Relaxed structures from a DFT study of Li on Zn's site at the perfect screw dislocation in ZnS (F-43m)

They can include metastable forms and reference structures, such as a clean host or a free molecule. Learned potentials proposed many of the starting structures, and made any amorphous part.

The defect in the dipole's cell (LiS288Zn287, charge -1), relaxed in r2SCAN:
576
Lattice="20.1315 -18.6379 1.9058 19.5898 18.6379 -1.9058 0 0 15.2456" pbc="T T T"
Zn 24.959 6.649 -0.653
Zn 13.954 9.655 -0.685
Zn 27.171 9.739 -0.749
S 24.98 8.975 -0.604
S 13.95 11.986 -0.635
S 22.774 5.848 -0.54
Zn 18.349 6.609 -0.532
S 18.329 8.894 -0.543
Li 20.554 9.705 -0.526
S 20.55 12.067 -0.379
Zn 16.155 12.759 -0.437
Zn 22.706 12.829 -0.427
S 16.102 15.093 -0.188
S 22.707 15.177 -0.201
Zn 18.286 15.898 -0.133
S 1.878 -0.381 0.167
Zn 4.057 0.423 0.22
Zn 37.176 0.351 0.248
S 34.989 -0.457 0.335
Zn 11.92 -2.745 0.399
S 8.47 -0.349 0.412
S 4.03 2.751 0.445
S 29.669 -3.431 0.544
Zn 32.724 3.447 0.636
Zn 6.22 3.536 0.62
Zn 30.496 0.354 0.745
S 6.223 5.866 0.667
Zn 29.659 -5.765 0.779
S 30.515 2.682 0.838
S 32.712 5.784 0.783
Zn 8.434 6.612 0.886
Zn 10.634 9.718 0.949
Zn 28.285 6.616 1.018
Zn 9.791 -5.766 1.127
S 10.655 2.681 1.066
S 12.848 5.783 1.121
S 28.294 8.95 1.127
Zn 10.636 0.354 1.158
S 26.082 5.868 1.236
S 15.04 8.887 1.241
S 7.596 -6.558 1.307
Zn 12.867 3.449 1.267
Zn 26.076 3.544 1.286
Zn 15.059 6.561 1.273
Zn 17.265 9.657 1.331
Zn 23.829 9.72 1.326
S 9.813 -3.431 1.361
S 17.287 2.68 1.443
S 19.475 5.814 1.377
Zn 21.67 6.655 1.372
S 21.678 8.941 1.398
S 23.864 12.068 1.449
Zn 31.786 -2.745 1.505
S 28.33 -0.351 1.494
S 23.891 2.746 1.459
Zn 19.48 3.497 1.488
S 17.25 12 1.468
Zn 19.456 12.805 1.496
Zn 5.293 -2.664 1.637
S 15.131 -0.458 1.569
S 21.74 -0.386 1.739
Zn 17.317 0.356 1.656
Zn 23.919 0.428 1.687
Zn 21.575 15.93 1.727
S 19.388 15.143 1.761
S 19.665 -3.512 2.059
Zn 15.258 -2.761 2.074
Zn 21.848 -2.701 2.079
S 5.172 -0.352 2.108
S 38.299 -0.414 2.123
Zn 0.764 0.387 2.096
S 26.284 -3.451 2.224
Zn 19.748 -15.158 2.321
S 17.519 -6.637 2.347
Zn 19.709 -5.837 2.288
S 13.088 -3.557 2.311
Zn 28.454 -2.621 2.296
Zn 33.845 0.309 2.29
Zn 7.34 0.452 2.321
S 17.554 -15.953 2.367
S 19.743 -12.824 2.428
Zn 21.938 -12.029 2.441
S 21.941 -9.696 2.425
Zn 17.524 -8.967 2.446
S 24.133 -6.571 2.359
Zn 15.324 -12.084 2.531
Zn 24.139 -8.904 2.492
Zn 26.336 -5.787 2.472
S 31.667 -0.519 2.5
S 33.83 2.653 2.509
S 7.336 2.771 2.537
S 15.328 -9.752 2.578
Zn 13.106 -5.872 2.553
S 28.558 -9.69 2.682
S 30.764 -6.583 2.731
Zn 31.604 6.582 2.716
Zn 29.396 3.483 2.789
S 9.539 5.818 2.822
Zn 10.901 -8.919 2.861
Zn 9.541 3.484 2.927
S 29.402 5.818 2.893
S 11.731 8.918 2.888
S 10.907 -6.583 2.986
Zn 11.748 6.584 2.999
Zn 13.945 9.66 3.127
Zn 27.184 9.741 3.063
Zn 32.974 -5.876 3.163
Zn 6.462 -5.793 3.244
S 11.808 -0.518 3.215
S 13.972 2.654 3.206
S 27.195 2.767 3.179
S 16.166 5.784 3.199
Zn 24.967 6.644 3.158
S 24.993 8.971 3.21
S 13.945 11.989 3.178
Zn 16.172 3.455 3.324
S 22.781 5.838 3.274
Zn 18.37 6.589 3.268
S 18.363 8.915 3.269
Zn 20.583 9.691 3.266
S 32.946 -3.557 3.405
Zn 8.59 -2.621 3.426
Zn 13.985 0.315 3.424
Zn 27.198 0.451 3.397
S 20.592 2.715 3.408
Zn 22.782 3.521 3.363
S 20.544 12.036 3.416
Zn 16.147 12.765 3.365
Zn 22.735 12.821 3.369
S 6.426 -3.448 3.494
Zn 35.124 -2.767 3.64
S 18.442 -0.419 3.593
S 25.029 -0.362 3.61
Zn 20.626 0.394 3.621
S 16.098 15.095 3.625
S 22.696 15.16 3.607
Zn 18.28 15.903 3.68
Zn 18.552 -2.733 3.943
S 16.373 -3.543 3.999
S 22.969 -3.478 4.015
S 1.88 -0.38 3.98
Zn 4.059 0.424 4.03
Zn 25.154 -2.665 4.08
S 34.989 -0.457 4.147
Zn 37.177 0.35 4.059
S 20.861 -15.919 4.214
S 20.822 -6.604 4.206
Zn 16.409 -5.866 4.249
Zn 23.015 -5.805 4.243
Zn 11.922 -2.742 4.21
S 8.472 -0.347 4.224
Zn 16.437 -15.192 4.294
Zn 23.051 -15.122 4.261
S 23.049 -12.79 4.35
Zn 18.63 -12.065 4.341
S 18.634 -9.731 4.35
Zn 20.829 -8.935 4.323
S 4.031 2.752 4.257
S 16.434 -12.856 4.42
S 25.249 -9.67 4.415
S 14.221 -6.65 4.447
S 27.453 -6.56 4.409
S 29.669 -3.431 4.355
Zn 32.724 3.446 4.446
Zn 6.221 3.537 4.431
Zn 25.246 -12.003 4.464
Zn 14.218 -8.978 4.496
S 6.224 5.866 4.479
Zn 27.456 -8.897 4.56
Zn 29.659 -5.764 4.59
Zn 30.497 0.354 4.556
S 30.516 2.681 4.649
S 32.712 5.784 4.593
S 12.014 -9.72 4.736
Zn 8.434 6.613 4.698
Zn 28.291 6.614 4.829
Zn 10.631 9.72 4.762
Zn 9.794 -5.764 4.938
S 10.657 2.684 4.877
S 12.852 5.786 4.932
S 28.298 8.949 4.941
Zn 10.637 0.356 4.969
S 26.087 5.864 5.048
S 15.054 8.889 5.045
S 7.597 -6.556 5.118
Zn 12.869 3.451 5.079
Zn 26.079 3.54 5.097
Zn 15.062 6.559 5.087
Zn 23.863 9.73 5.124
S 9.814 -3.429 5.174
S 19.473 5.817 5.191
Zn 21.672 6.618 5.174
S 21.669 8.945 5.201
Zn 17.262 9.671 5.166
Zn 31.786 -2.744 5.316
S 28.33 -0.352 5.305
S 17.287 2.684 5.254
S 23.893 2.744 5.272
Zn 19.481 3.491 5.299
S 17.245 12.004 5.276
S 23.86 12.067 5.261
Zn 19.442 12.794 5.327
Zn 5.287 -2.671 5.446
S 15.131 -0.456 5.38
Zn 17.317 0.358 5.467
Zn 23.921 0.425 5.499
Zn 21.575 15.928 5.541
S 21.741 -0.386 5.551
S 19.39 15.129 5.564
S 19.665 -3.511 5.871
Zn 15.259 -2.76 5.886
Zn 21.849 -2.701 5.89
S 5.168 -0.359 5.919
S 38.299 -0.412 5.938
Zn 0.764 0.387 5.906
S 26.284 -3.452 6.035
Zn 19.748 -15.158 6.132
Zn 19.709 -5.836 6.099
S 13.088 -3.556 6.122
Zn 28.454 -2.621 6.107
Zn 33.844 0.31 6.1
Zn 7.337 0.448 6.131
S 17.554 -15.954 6.178
S 19.742 -12.825 6.24
S 21.94 -9.696 6.236
S 17.52 -6.637 6.158
S 24.133 -6.571 6.17
Zn 15.325 -12.084 6.342
Zn 21.938 -12.029 6.253
Zn 17.525 -8.966 6.258
Zn 24.138 -8.904 6.303
Zn 26.336 -5.788 6.283
S 31.666 -0.519 6.311
S 33.829 2.654 6.32
S 7.335 2.768 6.348
S 15.329 -9.752 6.389
Zn 13.107 -5.871 6.364
S 28.557 -9.689 6.494
S 30.762 -6.582 6.543
Zn 31.606 6.582 6.527
Zn 29.398 3.482 6.6
S 9.541 5.818 6.633
Zn 10.905 -8.919 6.673
Zn 9.54 3.483 6.738
S 29.404 5.816 6.704
S 11.738 8.919 6.696
S 10.907 -6.583 6.797
Zn 11.75 6.584 6.811
Zn 13.952 9.66 6.937
Zn 27.183 9.739 6.872
Zn 32.97 -5.873 6.976
S 11.807 -0.519 7.027
S 13.971 2.655 7.018
S 27.197 2.765 6.99
S 16.165 5.784 7.013
Zn 24.974 6.638 6.967
S 24.984 8.968 7.016
S 13.945 11.989 6.987
Zn 6.467 -5.793 7.055
Zn 16.171 3.452 7.139
S 22.78 5.846 7.081
Zn 18.367 6.58 7.092
S 18.359 8.911 7.083
Zn 20.56 9.702 7.107
S 32.944 -3.555 7.218
Zn 8.588 -2.623 7.236
Zn 13.984 0.314 7.236
Zn 27.199 0.449 7.208
S 20.592 2.718 7.22
Zn 22.783 3.521 7.172
S 20.546 12.037 7.229
Zn 16.142 12.768 7.186
Zn 22.74 12.823 7.192
S 6.422 -3.45 7.304
S 18.442 -0.417 7.404
S 25.03 -0.365 7.421
Zn 20.627 0.395 7.433
S 16.098 15.096 7.435
S 22.695 15.159 7.42
Zn 35.12 -2.765 7.452
Zn 18.281 15.898 7.491
S 16.373 -3.543 7.81
S 22.969 -3.478 7.826
Zn 18.552 -2.732 7.754
S 1.878 -0.385 7.79
Zn 4.057 0.421 7.841
Zn 25.155 -2.668 7.892
Zn 37.175 0.352 7.872
S 20.861 -15.92 8.026
S 20.822 -6.604 8.018
Zn 11.921 -2.743 8.021
S 34.988 -0.456 7.958
S 8.47 -0.349 8.035
Zn 16.437 -15.192 8.105
Zn 23.051 -15.122 8.072
Zn 20.829 -8.935 8.135
Zn 16.41 -5.865 8.06
Zn 23.015 -5.806 8.054
S 4.03 2.749 8.068
S 16.434 -12.856 8.232
S 23.048 -12.79 8.161
Zn 18.63 -12.065 8.152
S 18.634 -9.731 8.161
S 25.248 -9.67 8.226
S 27.452 -6.559 8.221
S 29.668 -3.43 8.167
Zn 6.22 3.535 8.242
Zn 25.246 -12.003 8.276
Zn 14.22 -8.977 8.308
S 14.221 -6.65 8.258
Zn 32.724 3.447 8.258
S 6.223 5.865 8.29
Zn 27.455 -8.897 8.372
Zn 29.657 -5.763 8.403
Zn 30.496 0.355 8.368
S 32.712 5.785 8.406
S 12.016 -9.721 8.547
S 30.515 2.682 8.461
Zn 8.433 6.612 8.509
Zn 28.291 6.612 8.64
Zn 10.632 9.719 8.571
Zn 9.792 -5.766 8.749
S 10.656 2.683 8.688
S 12.852 5.786 8.744
S 28.299 8.947 8.747
Zn 10.636 0.355 8.781
S 7.593 -6.559 8.929
Zn 12.868 3.45 8.892
Zn 26.08 3.538 8.908
S 26.088 5.863 8.857
Zn 15.061 6.558 8.905
S 15.054 8.888 8.855
Zn 23.864 9.728 8.943
S 9.811 -3.431 8.984
S 19.473 5.816 9.007
Zn 21.672 6.615 8.994
S 21.67 8.942 8.996
Zn 17.261 9.669 8.996
Zn 31.784 -2.743 9.128
S 28.33 -0.351 9.118
S 17.286 2.684 9.067
S 23.894 2.741 9.079
Zn 19.481 3.49 9.115
S 17.245 12.003 9.087
S 23.859 12.065 9.077
S 15.131 -0.457 9.191
Zn 19.441 12.792 9.158
Zn 5.288 -2.672 9.26
Zn 17.317 0.357 9.279
Zn 23.921 0.423 9.309
S 21.741 -0.387 9.361
S 19.389 15.128 9.374
Zn 21.575 15.926 9.359
S 19.665 -3.512 9.682
Zn 15.258 -2.76 9.697
Zn 21.849 -2.702 9.701
S 5.167 -0.361 9.73
S 38.299 -0.417 9.746
Zn 0.764 0.385 9.718
S 26.284 -3.451 9.847
Zn 19.747 -15.158 9.944
Zn 19.709 -5.837 9.91
S 13.087 -3.556 9.933
Zn 28.454 -2.62 9.919
Zn 33.843 0.311 9.912
Zn 7.336 0.446 9.943
S 17.554 -15.953 9.99
S 21.94 -9.696 10.048
S 17.52 -6.637 9.97
S 24.133 -6.571 9.982
S 19.742 -12.825 10.051
Zn 21.938 -12.029 10.064
Zn 17.525 -8.967 10.069
Zn 24.138 -8.904 10.115
Zn 26.335 -5.787 10.095
S 31.665 -0.518 10.123
S 33.829 2.654 10.132
Zn 15.324 -12.083 10.153
S 15.329 -9.751 10.201
Zn 13.107 -5.872 10.175
S 7.334 2.766 10.159
S 28.558 -9.69 10.304
Zn 31.604 6.582 10.339
S 30.762 -6.583 10.353
Zn 29.396 3.484 10.413
S 9.539 5.816 10.443
Zn 10.906 -8.919 10.483
Zn 9.539 3.481 10.55
S 29.402 5.818 10.517
S 11.733 8.917 10.505
S 10.907 -6.584 10.608
Zn 11.748 6.582 10.623
Zn 13.946 9.659 10.748
Zn 27.187 9.739 10.681
Zn 32.971 -5.873 10.789
S 11.807 -0.519 10.838
S 13.971 2.653 10.829
S 27.195 2.767 10.804
S 16.166 5.783 10.826
Zn 24.97 6.639 10.778
S 24.997 8.967 10.82
S 13.947 11.989 10.797
Zn 6.467 -5.795 10.87
S 22.785 5.832 10.885
Zn 18.37 6.587 10.916
S 18.362 8.913 10.897
Zn 20.582 9.683 10.944
S 32.944 -3.556 11.028
Zn 8.587 -2.624 11.048
Zn 13.984 0.314 11.048
Zn 27.198 0.451 11.021
S 20.591 2.714 11.032
Zn 16.171 3.453 10.953
Zn 22.783 3.515 10.981
S 20.544 12.031 11.044
Zn 16.147 12.764 11.007
Zn 22.734 12.816 11.016
S 6.421 -3.452 11.117
S 18.442 -0.42 11.215
S 25.029 -0.362 11.234
Zn 20.626 0.393 11.245
S 16.097 15.096 11.245
S 22.695 15.158 11.234
Zn 35.119 -2.765 11.265
Zn 18.279 15.902 11.302
S 16.373 -3.544 11.621
S 22.969 -3.478 11.637
Zn 18.551 -2.735 11.565
S 1.877 -0.386 11.602
Zn 25.154 -2.665 11.704
Zn 4.057 0.42 11.654
Zn 37.174 0.353 11.681
S 20.861 -15.922 11.837
S 20.821 -6.604 11.829
Zn 11.921 -2.743 11.833
S 34.987 -0.456 11.769
S 8.468 -0.351 11.847
Zn 16.436 -15.191 11.917
Zn 23.051 -15.124 11.883
Zn 20.829 -8.935 11.946
Zn 16.409 -5.866 11.871
Zn 23.015 -5.806 11.866
S 4.029 2.748 11.88
S 16.433 -12.855 12.043
S 23.048 -12.791 11.972
Zn 18.63 -12.064 11.964
S 18.634 -9.731 11.973
S 25.25 -9.671 12.037
S 27.453 -6.56 12.033
S 29.668 -3.431 11.978
Zn 25.246 -12.004 12.087
Zn 14.218 -8.978 12.12
S 14.22 -6.651 12.069
Zn 32.723 3.447 12.07
Zn 6.219 3.535 12.054
S 6.223 5.864 12.101
Zn 27.456 -8.898 12.183
Zn 29.658 -5.764 12.215
Zn 30.496 0.354 12.18
S 32.711 5.785 12.217
S 30.515 2.682 12.273
Zn 8.433 6.611 12.32
S 12.013 -9.721 12.36
Zn 10.635 9.718 12.384
S 10.654 2.68 12.5
Zn 28.286 6.615 12.453
Zn 9.793 -5.766 12.561
Zn 10.634 0.353 12.592
S 12.847 5.782 12.554
S 28.294 8.95 12.563
S 7.596 -6.559 12.741
Zn 12.865 3.448 12.703
Zn 26.076 3.544 12.721
S 26.083 5.868 12.673
Zn 15.058 6.558 12.718
S 15.04 8.885 12.659
Zn 23.84 9.715 12.743
S 9.813 -3.431 12.795
S 19.476 5.813 12.821
Zn 21.675 6.643 12.792
S 21.693 8.928 12.789
Zn 17.258 9.652 12.83
Zn 31.785 -2.745 12.941
S 28.33 -0.351 12.929
S 17.286 2.679 12.878
S 23.891 2.746 12.895
Zn 19.48 3.496 12.925
S 17.25 11.999 12.897
S 23.863 12.063 12.892
S 15.13 -0.459 13.002
Zn 19.457 12.789 12.997
Zn 5.285 -2.673 13.074
Zn 17.317 0.355 13.09
Zn 23.919 0.428 13.122
S 21.74 -0.387 13.173
S 19.386 15.14 13.18
Zn 21.571 15.927 13.173
S 19.665 -3.512 13.493
Zn 15.258 -2.762 13.508
Zn 21.848 -2.702 13.513
S 5.166 -0.361 13.542
Zn 0.763 0.387 13.531
S 38.297 -0.411 13.555
Zn 19.708 -5.837 13.722
S 13.087 -3.557 13.745
S 26.284 -3.451 13.658
Zn 28.454 -2.621 13.731
Zn 33.844 0.309 13.725
S 17.553 -15.952 13.8
Zn 19.747 -15.158 13.755
S 17.519 -6.637 13.781
S 24.133 -6.571 13.793
Zn 7.336 0.446 13.755
S 19.742 -12.824 13.862
Zn 21.938 -12.029 13.875
S 21.941 -9.696 13.859
Zn 17.524 -8.967 13.881
Zn 24.139 -8.904 13.926
Zn 26.336 -5.787 13.906
S 31.666 -0.519 13.934
S 33.829 2.653 13.943
Zn 15.324 -12.084 13.965
S 15.328 -9.751 14.012
Zn 13.106 -5.872 13.987
S 7.334 2.766 13.971
S 28.559 -9.691 14.115
S 30.764 -6.584 14.165
Zn 29.395 3.484 14.224
Zn 31.603 6.582 14.151
Zn 10.901 -8.92 14.297
S 9.539 5.816 14.255
S 29.401 5.818 14.328
S 11.735 8.917 14.319
S 10.907 -6.583 14.42
Zn 9.539 3.481 14.361
Zn 11.748 6.582 14.434
Zn 32.974 -5.876 14.601
S 11.805 -0.522 14.649
S 13.965 2.647 14.64
S 27.194 2.768 14.614
S 16.153 5.766 14.635
Zn 6.459 -5.796 14.682
S 32.946 -3.557 14.84
Zn 27.197 0.452 14.832
S 20.591 2.715 14.843
Zn 16.166 3.445 14.761
Zn 22.778 3.532 14.796
S 6.425 -3.45 14.928
Zn 8.589 -2.623 14.859
Zn 13.982 0.309 14.858
S 18.442 -0.42 15.027
S 25.029 -0.362 15.045
Zn 35.123 -2.768 15.078
Zn 20.626 0.395 15.056
S 16.373 -3.544 15.433
S 22.969 -3.478 15.449
Zn 18.551 -2.734 15.377
Zn 25.154 -2.665 15.515
S 20.861 -15.919 15.648
S 20.821 -6.604 15.641
Zn 16.436 -15.192 15.728
Zn 23.051 -15.122 15.695
Zn 16.409 -5.866 15.683
Zn 23.015 -5.806 15.677
S 23.049 -12.79 15.784
Zn 18.63 -12.065 15.775
S 18.634 -9.731 15.784
S 25.25 -9.67 15.849
Zn 20.829 -8.935 15.757
S 27.453 -6.56 15.844
S 16.434 -12.856 15.854
Zn 25.246 -12.003 15.898
Zn 14.218 -8.978 15.931
S 14.221 -6.651 15.881
Zn 27.457 -8.898 15.994
S 12.013 -9.721 16.171
